Task: estimate the HSE result for Be$_{2}$CoBr$_{6}$ (space group C2/c).
Answer: largest sphere-integrated Co moment magnitude 2.63 Bohr magnetons

Q: What does HSE give for Fe$_{6}$O$_{5}$F$_{7}$ (space group C2)?
A: The largest sphere-integrated Fe moment magnitude is 3.94 Bohr magnetons and the largest sphere-integrated O moment magnitude is 0.29 Bohr magnetons.

Task: estimate the HSE result for Na$_{3}$Y$_{3}$IrO$_{8}$ (space group R$\bar{3}$m).
Answer: largest sphere-integrated Ir moment magnitude 0.55 Bohr magnetons

Q: What does HSE give for Na$_{2}$HgMnI$_{6}$ (space group R3)?
A: The largest sphere-integrated Mn moment magnitude is 4.64 Bohr magnetons.

Q: What does HSE give for Nd$_{4}$V$_{5}$Si$_{4}$O$_{22}$ (space group P$\bar{1}$) (remark: 4f moments left out)?
A: The largest sphere-integrated V moment magnitude is 1.53 Bohr magnetons.

Q: What does HSE give for Sr$_{2}$Ti$_{2}$O$_{5}$ (space group C2/m)?
A: The largest sphere-integrated Ti moment magnitude is 0.53 Bohr magnetons.

Q: What does HSE give for CeDyHo$_{2}$N$_{4}$ (space group P2/m) (remark: 4f moments left out)?
A: The largest sphere-integrated Ce moment magnitude is 0.72 Bohr magnetons.

Q: What does HSE give for Na$_{2}$AgIrF$_{8}$ (space group P2/m)?
A: The largest sphere-integrated Ir moment magnitude is 0.56 Bohr magnetons, the largest sphere-integrated Ag moment magnitude is 0.55 Bohr magnetons and the largest sphere-integrated F moment magnitude is 0.11 Bohr magnetons.

Task: estimate the HSE result for WBr2Cl2 (space group C2/m).
Answer: largest sphere-integrated W moment magnitude 1.15 Bohr magnetons

Q: What does HSE give for Cs$_{2}$IrO$_{2}$Cl$_{4}$ (space group I4/mmm)?
A: The largest sphere-integrated Ir moment magnitude is 0.30 Bohr magnetons and the largest sphere-integrated O moment magnitude is 0.24 Bohr magnetons.

Task: estimate the HSE result for Na5Co3F14 (space group P21/c).
Answer: largest sphere-integrated Co moment magnitude 3.19 Bohr magnetons and largest sphere-integrated F moment magnitude 0.15 Bohr magnetons

Task: estimate the HSE result for fluckite CaMn(HAsO$_{4}$)$_{2}$·2H$_{2}$O.
Answer: largest sphere-integrated Mn moment magnitude 4.27 Bohr magnetons